DFT-r2SCAN gives Ag1 F6 Rb2 Tl1 (C2/m, no. 12) (+2% uniaxial strain along [100], other dimensions held) a calculated E$_{g}$ (direct) of 0.987 eV.